Crystal	Space group	Case	Theory	Remark	Work function [eV]
NiAl₂	-	(100)-cut slab, about 8 Å thick ({100} on the underlying tetragonal axes)	PBEsol	-	4.62
Fe₃N₂	Pnma	(100) slab, 5.7 Å film	HISS	doubtful	3.56
HfPd₃	-	(0001)-cut slab, about 12 Å thick	TM	-	4.97
Pt₇Sn₃	C2/m	(100) slab, 22.8 Å film	HSE06	-	4.52
Ba₂Ag	P-3m1	(10-10) slab, 4.1 Å film	TM	-	2.39
SrYO	C2/m	(110) slab, 7.8 Å film	HSE06	-	2.53
MgZr₃Rh₄	R-3m	(11-20) slab, 4.6 Å film	HSE06	-	3.91
NbNi₂	-	(001)-cut slab, about 11 Å thick (on the ordered crystal's own axes)	HSE06	-	4.61
Ba₂CaNbO₆	C2/m	(010) slab, 5.9 Å film	r2SCAN	-	5.22
CaBe2Ge2-type CeNi₂As₂	-	(100) slab, 4.2 Å film	optPBE-vdW	-	4.29
CuNiO₂	C2/m	(100) slab, 4.8 Å film	PBEsol	-	4.97
CrIr₂Zn	P4/mmm	(110) slab, 5.8 Å film	MS-B86bl	doubtful	4.90